r2SCAN + one-dimensional multiphonon theory with HSE06 coupling gives Co on Hf's site in HfZrO4 [Pc] (net spin 4 μB at charge -1 and 3 μB at charge -2) (remark: a real capture probably passes through an excited state; the host also self-traps holes; from an extrapolated curve; other routes probably dominate; depends on where the coupling is taken; such values missed their lab check badly, and real capture can be far faster) a hole capture cross section by direct multiphonon emission at room temperature for the defect in charge state -2 of 7.1e-15 cm².
optB88-vdW//rev-vdW-DF2 gives the reaction Al(CH3)2(Cp)* → Al(CH3)(Cp)* + CH3* on Al-terminated γ-TiAl(110) (remark: this method puts whole depositions too far uphill) a reaction energy with each species adsorbed separately of -0.08 eV.
ωB97M-V//ωB97X-D3(BJ) predicts that gaseous HfCl2 (name: hafnium dichloride) (remark: not checked against measurements; spin-contaminated) has an anion VDE of 1.38 eV.
vdW-DF2 predicts that RuCp2 adsorbed on Ir(111), with a quarter layer of O in fcc hollows (2×2) (0.98 intact molecules per nm²) (remark: not checked against measurements; partly dissociated, with a bond stretched by over 18%) has a ΔE_ads (negative means binding) of -0.69 eV.
RPBE//rev-vdW-DF2 gives NH-covered Rh(111) (A = 1.01 nm²) an adsorbate formation energy averaged over the layer, 1.0 nm⁻², with chemical potentials set by NH3(g) and H2(g) of 0.26 eV, an adsorbate formation energy averaged over the layer, 4.0 nm⁻², with chemical potentials set by NH3(g) and H2(g) of 0.38 eV, an adsorbate formation energy averaged over the layer, 6.0 nm⁻², with chemical potentials set by NH3(g) and H2(g) of 0.47 eV, an adsorbate formation energy averaged over the layer, 7.9 nm⁻², with chemical potentials set by NH3(g) and H2(g) of 0.60 eV, an adsorbate formation energy averaged over the layer, 9.9 nm⁻², with chemical potentials set by NH3(g) and H2(g) of 0.83 eV and an adsorbate formation energy averaged over the layer, 13.9 nm⁻², with chemical potentials set by NH3(g) and H2(g) of 1.31 eV.
r2SCAN predicts that tetragonal Ca2Cu6P5 [I4/mmm] (structure optimized with r2SCAN) has an a-axis ρ₀λ figure of merit in the constant-mean-free-path approximation of 26.1 ×10⁻¹⁶ Ω m², a ρλ along the c axis at constant λ of 49.5 ×10⁻¹⁶ Ω m² and a ρ_0λ from the directionally averaged conductivity in the constant-mean-free-path approximation of 31.0 ×10⁻¹⁶ Ω m².
LC-ωPBE-D3(BJ)/SMD//B3LYP-D4 gives the aqueous cleavage of the Si-Ge bond of Si(GeH3)F2-GeH3 (a cluster model of SiGe) by water (3 further explicit waters, in pure water, associative path) (remark: this method missed its lab check) a Gibbs free energy of the reactant complex relative to the separated reactants at 25 °C of 21.9 kJ mol⁻¹, a ΔG‡(TS1) relative to separated reactants (Si–O formation + 2 H transfers, 25 °C) of 49.0 kJ mol⁻¹, a free-energy difference at 25 °C (first intermediate, an adduct, minus separated reactants) of 28.1 kJ mol⁻¹, a ΔG of TS2 vs. separated reactants (Si–Ge cleavage, 25 °C) of 77.5 kJ mol⁻¹, a ΔG of the second intermediate vs. separated reactants (bond broken, new group bound to the center, 25 °C) of 59.3 kJ mol⁻¹ and a G(product complex) − G(separated reactants) at 25 °C of -84.6 kJ mol⁻¹.
r2SCAN predicts that an O atom (bonded to 1 In, 1 Ga and 1 Zn; 3.77 Å from the defect) at an O vacancy holding one H (charge -1; as H on metal; the missing O was bonded to 2 In and 1 Zn; nearest metals In at 1.9 Å, In at 2.0 Å, In at 2.6 Å, Ga at 3.2 Å and Ga at 3.3 Å) in non-crystalline InGaZnO4 formed by cooling at 270 kelvin per picosecond (remark: not checked against measurements; a learned potential made the glass; metals trap two of the electrons, and in HSE06 such forms are almost never as stable as charge +1; includes a lasting rearrangement of the glass; without the cell's charged background, about 0.2 eV higher per unit of positive charge; with the core hole its sign may differ) has an initial-state O 1s binding energy relative to the average for oxygen in the defect-free film of -0.16 eV and a change in the atom's initial-state O 1s binding energy on introducing the defect of 0.22 eV.